WC gives tetragonal Ba3GeS4 (P4/mmm, No. 123) a directional harmonic mean hole mass ⟨1/mh*⟩⁻¹ of 0.402 m_e.
r²SCAN+SOC gives cubic Hf2CrMn intermetallic (Fm-3m, No. 225) (under uniaxial strain of -3% in the [111] direction) a net magnetic moment μ of 0.7 μB/atom.
DFT (PBEsol) predicts that rhombohedral SrZn2Au2Al2 intermetallic (R-3m, No. 166) has a wavenumber of the lowest-lying optical phonon at the Brillouin zone centre (negative if imaginary) of 32.62 cm^-1.
r2SCAN meta-GGA gives tetragonal potassium sodium lanthanum fluoride (K2NaLaF6) (I4/m, No. 87) ((001)-plane biaxial strain: -0.75%) (remark: doubtful) a directional harmonic mean hole mass ⟨1/mh*⟩⁻¹ of 3.623 m_e.
optPBE-vdW predicts that RhAlCu2 (Pmm2) (-3% biaxial strain in the (001) plane, other dimensions held) has a calculated Eg of 0.0 eV.
mBJ gives tetragonal Cs2PbF2I4 (I4/mmm, No. 139) a calculated Eg of 1.3 eV.
r2SCAN meta-GGA gives tetragonal Ti2Mn2Co2GaAl (P-4m2, No. 115) (remark: doubtful) a mean density of states in a window of roughly ±0.2 eV centred on EF of 0.859 states/eV per atom, a spin polarization around the Fermi energy of -32.19 %, a shear modulus (VRH average) of 56.18 GPa, an aggregate Young's modulus Y (VRH) of 146.5 GPa, an elastic modulus C11 of 229.4 GPa and an elastic modulus C12 of 31.87 GPa.
HSE06 hybrid DFT gives orthorhombic Ni6AgAl2 intermetallic (Fmmm, No. 69) (remark: doubtful: it relaxed to a cell whose proportions differ from the given one's by over 8%) a formation energy per atom of -0.1 eV per atom.
r2SCAN meta-GGA gives orthorhombic Hg3MgS2Se2 (Cmm2, No. 35) a formation energy per atom of -0.5 eV per atom.
AM05 gives trigonal AgAuCu3In intermetallic (P-3m1, No. 164) (100% unlike-species pairs, P-3m1 ordering) (remark: doubtful: it includes the strain energy of another functional's geometry) a ΔE relative to the P3m1 configuration of 3.650 meV per atom.
r2SCAN meta-GGA gives orthorhombic Ga5P3Se3 (Pmm2, No. 25) an atomic volume of 22 Å^3/atom.
BEEF-vdW gives Cr2MoSe4Te2 (P3m1) (at 1.5 GPa) (remark: not the ground state; doubtful) an atomic volume of 22 Å^3/atom.